Computed values

1. Hg4PbSe5 (space group I-4m2, No. 119): HSE06 hybrid DFT calculated lowest direct bandgap 0.498 eV
2. C16H2Br2F10N4 (space group P-1), at 4 GPa: HSE06+D3 calculated lowest direct bandgap 2.627 eV, hole effective mass (harmonic mean over directions) 1.982 mₑ
3. CuNCO (space group Cmcm), at 8 GPa: rev-vdW-DF2 calculated lowest direct bandgap 1.471 eV
4. Sn2ZnO3 (space group P21/m): B3PW91 calculated lowest direct bandgap 1.827 eV
5. CdBa2As2 (space group Ibam, No. 72), shear strain of +3% between the [001] and [010] directions: SCAN+rVV10 calculated lowest direct bandgap 1.138 eV
6. Ge2SeTe, sheet: rev-vdW-DF2 calculated lowest direct bandgap 0.690 eV
7. SrPbMo2O8 (space group I-4): HSE06 hybrid DFT calculated lowest direct bandgap 4.736 eV, hole effective mass (harmonic mean over directions) 1.943 mₑ
8. BiScBa2O6 (space group R-3, No. 148): HSEsol calculated lowest direct bandgap 3.578 eV
9. ordered Cd0.25Mg0.75O (space group Pmm2, No. 25): HSE06 hybrid DFT calculated lowest direct bandgap 3.310 eV, median of the energy distribution of optical transitions 10.36 eV
10. PdLa4O7 (space group C2/m, No. 12), ε_[001] = -1%, uniaxial: DFT (PBEsol) calculated lowest direct bandgap 0.811 eV
11. C34H28N4 (space group C2/m, No. 12), pressure: 6 GPa: SCC-DFTB+LJ (tight binding) calculated lowest direct bandgap 1.935 eV
12. RaSrSTe (space group R3m), on the lattice of BaSrSTe: HSE06 hybrid DFT calculated lowest direct bandgap 2.879 eV, hole effective mass (harmonic mean over directions) 0.478 mₑ, Hill-averaged shear modulus G_H 23.52 GPa, Hill Young's modulus E_H 59.99 GPa, C11 71.51 GPa, C12 26.32 GPa
13. C6HBr2N3O6 (space group C2, No. 5), pressure: 3 GPa: DD-RSH-CAM calculated lowest direct bandgap 4.465 eV
14. half-Heusler RhThSb: TASK calculated lowest direct bandgap 1.349 eV
15. Pb3F4Br2 (space group P-3m1, No. 164): MS2 calculated lowest direct bandgap 3.774 eV
16. MgCd3SeTe3 (space group P3m1): DFT-LDA calculated lowest direct bandgap 0.435 eV
17. Ge2H6O2S (space group Cmcm, No. 63), ε_[010] = -0.75%, uniaxial: evGW0@r²SCAN calculated lowest direct bandgap 5.708 eV
18. MgCaPH (space group R-3m, No. 166), ε_biax = +2% in the (0001) plane: DFT (PBEsol) calculated lowest direct bandgap 2.176 eV
19. NiBaO3 (space group P63mc, No. 186), ε_biax = +2.25% in the (0001) plane: HSE06 hybrid DFT calculated lowest direct bandgap 3.156 eV
20. GaInRb2As2O (space group Cm, No. 8), pressure: 4 GPa: DD-RSH-CAM calculated lowest direct bandgap 2.239 eV
21. ordered SnSe0.5Te0.5, 2D form, ε_biax = -2.4% in plane: HSE06 hybrid DFT calculated lowest direct bandgap 0.649 eV, strain-induced change in total energy 10.92 meV per atom, average in-plane stress σ_2D (+ tensile, − compressive) -3.162 N/m
22. cubic double perovskite NbAlSr2O6: BEEF-vdW calculated lowest direct bandgap 3.186 eV
23. TaInCd2O6 (space group R3, No. 146): HISS calculated lowest direct bandgap 4.799 eV, hole effective mass (harmonic mean over directions) 3.200 mₑ
24. ordered Si0.75Ge0.25S2 (space group I-42m, No. 121): DFT-LDA calculated lowest direct bandgap 1.266 eV